Rh5Sn (space group C2/m) | r2SCAN meta-GGA | ρ × λ (worst axis) 12.0 ×10⁻¹⁶ Ω m²
ZrAgAu2 (space group Pmmn) | r2SCAN meta-GGA | ρ × λ (worst axis) 18.5 ×10⁻¹⁶ Ω m²